Simulation summary

HSE06 on r2SCAN geometries predicts that an extra Ni atom in amorphous SiBCN with 8% H (mean over cells' lowest sites) (remark: not checked against measurements; the glass is a bond-switching model; the guest binds to a flaw of the glass in some cells) has a transition level above valence band (0/-1) of 2.50 eV.
transition-state theory with Eckart tunneling on ωB97M-V//ωB97X-D3(BJ) predicts that the gas-phase proton-transfer reaction Pt(CH$_{3}$O)F$_{5}$ + CH$_{3}$OH → Pt(CH$_{3}$O)$_{2}$F$_{4}$ + HF (remark: this method missed its lab check on rates; a species has a lower, rearranged form; one step's saddle wasn't found in DFT; overstated, as the saddle lies below the reactants; strong spin-orbit coupling is left out) has a log10 of the reaction probability per collision (100 °C, high-pressure limit) of -2.9, a log10 of the reaction probability per collision (200 °C, high-pressure limit) of -3.3, a log10 of the reaction probability per collision (300 °C, high-pressure limit) of -3.5 and a log10 of the reaction probability per collision (400 °C, high-pressure limit) of -3.6.
HSE06 (partly with r2SCAN force constants) + T-matrix and Boltzmann transport gives the point defect Co$_\text{B}$ in BN in F$\bar{4}$3m (neutral, 2 unpaired electrons) (remark: the same calculation in r2SCAN missed its lab check; leaves out scattering by the defect's spin or reorientation; rough, as its electronic state depends on the k-points; the force constants are rough) a threshold defect concentration (lowering the lattice thermal conductivity at 300 K by 10%) of 1.8e+18 cm⁻³ and a threshold defect concentration (lowering the lattice thermal conductivity at 300 K by 50%) of 3.2e+19 cm⁻³.
DD-PBE0 on HSE06 geometries gives the N$_\text{O}$-Ti$_\text{Hf}$ complex in HfSiO$_{4}$ in I4$_{1}$/amd (charge 0, spin 1/2, about Cs symmetry, nucleus: Hf with 7 O at 2.10 to 2.28 Å and 1 N at 2.31 Å, 2.31 Å from the atom with the most spin) (remark: the isotropic part lacks core polarization) an isotropic ¹⁷⁷Hf hyperfine coupling a of -16.3 MHz and an axial ¹⁷⁷Hf hyperfine coupling b (A∥ = a + 2b) of -0.57 MHz.